First-principles data

Task: estimate the DFT-PBEsol result for ordered Mg$_{0.75}$Hg$_{0.25}$Te (space group P-43m) (temperature: 300).
Answer: phonon thermal conductivity κ$_{ph}$ in the best heat-conducting direction at 300 K (Boltzmann transport, PBEsol functional) 2.20 W/m·K, directionally averaged isotopically pure lattice thermal conductivity κ$_{lat}$ at 300 K from the Boltzmann transport equation with the PBEsol functional 2.23 W/m·K, proportion of heat-carrying phonon scattering caused by 4-phonon interactions at 300 K (Peierls-Boltzmann equation, DFT-PBEsol) 25.2 %, MFP above which phonons contribute half of κ$_L$ at 300 K from the Boltzmann transport equation with PBEsol 27.1 nm, phonon thermal conductivity in the a direction at 300 K from the BTE with PBEsol force constants 2.20 W/m·K and b-axis lattice thermal conductivity κ$_{lat}$ at 300 K (PBEsol, phonon BTE) 2.20 W/m·K

Q: What does DFT-PBEsol give for Ba$_2$CaUO$_6$ (space group P2$_1$/c) (temperature: 300)?
A: The phonon thermal conductivity κ$_{ph}$ in the best heat-conducting direction at 300 K (Boltzmann transport, PBEsol functional) is 1.74 W/m·K, the directionally averaged isotopically pure lattice thermal conductivity κ$_{lat}$ at 300 K from the Boltzmann transport equation with the PBEsol functional is 1.65 W/m·K, the proportion of heat-carrying phonon scattering caused by 4-phonon interactions at 300 K (Peierls-Boltzmann equation, DFT-PBEsol) is 17.7 %, the MFP above which phonons contribute half of κ$_L$ at 300 K from the Boltzmann transport equation with PBEsol is 17.2 nm, the phonon thermal conductivity in the a direction at 300 K from the BTE with PBEsol force constants is 1.74 W/m·K and the b-axis lattice thermal conductivity κ$_{lat}$ at 300 K (PBEsol, phonon BTE) is 1.60 W/m·K.

Task: estimate the DFT-PBEsol result for RbGdCdTe3 (space group Cmcm) (temperature: 300) (remark: without scattering by spins).
Answer: phonon thermal conductivity κ$_{ph}$ in the best heat-conducting direction at 300 K (Boltzmann transport, PBEsol functional) 1.09 W/m·K, directionally averaged isotopically pure lattice thermal conductivity κ$_{lat}$ at 300 K from the Boltzmann transport equation with the PBEsol functional 0.67 W/m·K, phonon thermal conductivity in the a direction at 300 K from the BTE with PBEsol force constants 1.09 W/m·K, b-axis lattice thermal conductivity κ$_{lat}$ at 300 K (PBEsol, phonon BTE) 0.24 W/m·K and κ$_L$ along the c axis at 300 K from the phonon BTE with PBEsol 0.67 W/m·K

Task: estimate the DFT-PBEsol result for CuHg$_2$AlTe$_4$ (space group I-4) (temperature: 300, grain: 20) (remark: without scattering by electrons).
Answer: phonon thermal conductivity κ$_{ph}$ in the best heat-conducting direction at 300 K (Boltzmann transport, PBEsol functional) 1.75 W/m·K, directionally averaged isotopically pure lattice thermal conductivity κ$_{lat}$ at 300 K from the Boltzmann transport equation with the PBEsol functional 1.68 W/m·K, phonon thermal conductivity in the a direction at 300 K from the BTE with PBEsol force constants 1.64 W/m·K, b-axis lattice thermal conductivity κ$_{lat}$ at 300 K (PBEsol, phonon BTE) 1.64 W/m·K and κ$_L$ along the c axis at 300 K from the phonon BTE with PBEsol 1.75 W/m·K

Q: What does DFT-PBEsol give for CaMnSiO$_4$ (space group Pnma) (temperature: 300) (remark: without scattering by spins)?
A: The phonon thermal conductivity κ$_{ph}$ in the best heat-conducting direction at 300 K (Boltzmann transport, PBEsol functional) is 3.29 W/m·K, the directionally averaged isotopically pure lattice thermal conductivity κ$_{lat}$ at 300 K from the Boltzmann transport equation with the PBEsol functional is 3.01 W/m·K, the phonon thermal conductivity in the a direction at 300 K from the BTE with PBEsol force constants is 2.51 W/m·K, the b-axis lattice thermal conductivity κ$_{lat}$ at 300 K (PBEsol, phonon BTE) is 3.15 W/m·K and the κ$_L$ along the c axis at 300 K from the phonon BTE with PBEsol is 3.29 W/m·K.

Task: estimate the DFT-PBEsol result for ilmenite-type CuVO$_3$ (space group R-3) (temperature: 300).
Answer: phonon thermal conductivity κ$_{ph}$ in the best heat-conducting direction at 300 K (Boltzmann transport, PBEsol functional) 4.46 W/m·K, directionally averaged isotopically pure lattice thermal conductivity κ$_{lat}$ at 300 K from the Boltzmann transport equation with the PBEsol functional 3.79 W/m·K, proportion of heat-carrying phonon scattering caused by 4-phonon interactions at 300 K (Peierls-Boltzmann equation, DFT-PBEsol) 19.4 %, MFP above which phonons contribute half of κ$_L$ at 300 K from the Boltzmann transport equation with PBEsol 16.0 nm, phonon thermal conductivity in the a direction at 300 K from the BTE with PBEsol force constants 4.46 W/m·K and b-axis lattice thermal conductivity κ$_{lat}$ at 300 K (PBEsol, phonon BTE) 4.46 W/m·K

Task: estimate the DFT-PBEsol result for LaBiSe (space group P4/nmm) (temperature: 300, grain: 20) (remark: without scattering by electrons; metallic, and in good metals electrons carry most of the heat; the lattice part leaves out scattering by electrons, so may be too high).
Answer: phonon thermal conductivity κ$_{ph}$ in the best heat-conducting direction at 300 K (Boltzmann transport, PBEsol functional) 6.21 W/m·K, directionally averaged isotopically pure lattice thermal conductivity κ$_{lat}$ at 300 K from the Boltzmann transport equation with the PBEsol functional 4.77 W/m·K, phonon thermal conductivity in the a direction at 300 K from the BTE with PBEsol force constants 6.21 W/m·K, b-axis lattice thermal conductivity κ$_{lat}$ at 300 K (PBEsol, phonon BTE) 6.21 W/m·K and κ$_L$ along the c axis at 300 K from the phonon BTE with PBEsol 1.81 W/m·K

Task: estimate the DFT-PBEsol result for half-Heusler yttrium platinum antimonide (temperature: 300).
Answer: phonon thermal conductivity κ$_{ph}$ in the best heat-conducting direction at 300 K (Boltzmann transport, PBEsol functional) 5.38 W/m·K, directionally averaged isotopically pure lattice thermal conductivity κ$_{lat}$ at 300 K from the Boltzmann transport equation with the PBEsol functional 5.40 W/m·K, proportion of heat-carrying phonon scattering caused by 4-phonon interactions at 300 K (Peierls-Boltzmann equation, DFT-PBEsol) 6.5 %, MFP above which phonons contribute half of κ$_L$ at 300 K from the Boltzmann transport equation with PBEsol 39.9 nm, phonon thermal conductivity in the a direction at 300 K from the BTE with PBEsol force constants 5.38 W/m·K and b-axis lattice thermal conductivity κ$_{lat}$ at 300 K (PBEsol, phonon BTE) 5.38 W/m·K

Q: What does DFT-PBEsol give for calcium gallogermanate (space group C2) (temperature: 300)?
A: The phonon thermal conductivity κ$_{ph}$ in the best heat-conducting direction at 300 K (Boltzmann transport, PBEsol functional) is 1.41 W/m·K, the directionally averaged isotopically pure lattice thermal conductivity κ$_{lat}$ at 300 K from the Boltzmann transport equation with the PBEsol functional is 1.21 W/m·K, the proportion of heat-carrying phonon scattering caused by 4-phonon interactions at 300 K (Peierls-Boltzmann equation, DFT-PBEsol) is 28.8 %, the MFP above which phonons contribute half of κ$_L$ at 300 K from the Boltzmann transport equation with PBEsol is 1.2 nm, the phonon thermal conductivity in the a direction at 300 K from the BTE with PBEsol force constants is 1.15 W/m·K and the b-axis lattice thermal conductivity κ$_{lat}$ at 300 K (PBEsol, phonon BTE) is 1.07 W/m·K.

Task: estimate the DFT-PBEsol result for chalcopyrite CdSiSb$_2$ (temperature: 300).
Answer: phonon thermal conductivity κ$_{ph}$ in the best heat-conducting direction at 300 K (Boltzmann transport, PBEsol functional) 5.35 W/m·K, directionally averaged isotopically pure lattice thermal conductivity κ$_{lat}$ at 300 K from the Boltzmann transport equation with the PBEsol functional 5.29 W/m·K, proportion of heat-carrying phonon scattering caused by 4-phonon interactions at 300 K (Peierls-Boltzmann equation, DFT-PBEsol) 21.3 %, MFP above which phonons contribute half of κ$_L$ at 300 K from the Boltzmann transport equation with PBEsol 177.9 nm, phonon thermal conductivity in the a direction at 300 K from the BTE with PBEsol force constants 5.35 W/m·K and b-axis lattice thermal conductivity κ$_{lat}$ at 300 K (PBEsol, phonon BTE) 5.35 W/m·K

Q: What does DFT-PBEsol give for copper metavanadate (space group P-1) (temperature: 300) (remark: without scattering by spins)?
A: The phonon thermal conductivity κ$_{ph}$ in the best heat-conducting direction at 300 K (Boltzmann transport, PBEsol functional) is 4.63 W/m·K, the directionally averaged isotopically pure lattice thermal conductivity κ$_{lat}$ at 300 K from the Boltzmann transport equation with the PBEsol functional is 3.29 W/m·K, the phonon thermal conductivity in the a direction at 300 K from the BTE with PBEsol force constants is 4.37 W/m·K, the b-axis lattice thermal conductivity κ$_{lat}$ at 300 K (PBEsol, phonon BTE) is 3.18 W/m·K and the κ$_L$ along the c axis at 300 K from the phonon BTE with PBEsol is 2.89 W/m·K.

Task: estimate the DFT-PBEsol result for NaScGe2O6 (space group No. 15) (temperature: 300).
Answer: phonon thermal conductivity κ$_{ph}$ in the best heat-conducting direction at 300 K (Boltzmann transport, PBEsol functional) 3.13 W/m·K, directionally averaged isotopically pure lattice thermal conductivity κ$_{lat}$ at 300 K from the Boltzmann transport equation with the PBEsol functional 2.42 W/m·K, proportion of heat-carrying phonon scattering caused by 4-phonon interactions at 300 K (Peierls-Boltzmann equation, DFT-PBEsol) 23.7 %, MFP above which phonons contribute half of κ$_L$ at 300 K from the Boltzmann transport equation with PBEsol 10.3 nm, phonon thermal conductivity in the a direction at 300 K from the BTE with PBEsol force constants 1.97 W/m·K and b-axis lattice thermal conductivity κ$_{lat}$ at 300 K (PBEsol, phonon BTE) 2.25 W/m·K